* K₂TlTaSe₄ (space group I4̄2m): MACE-MPA-0 (machine-learned potential) lowest zone-center optical phonon frequency (negative if imaginary) 23.58 1/cm
* Sc3Se2S2 (space group C2/m): HSE06 hybrid DFT lowest zone-center optical phonon frequency (negative if imaginary) 102.2 1/cm
* ZrTaW2Si2 (space group Fmm2): MACE-MPA-0 (machine-learned potential) lowest zone-center optical phonon frequency (negative if imaginary) 82.20 1/cm
* InGa₃AlN₅ (space group R3m), (0001) biaxial strain, ε = -0.8%: r2SCAN meta-GGA lowest zone-center optical phonon frequency (negative if imaginary) 68.21 1/cm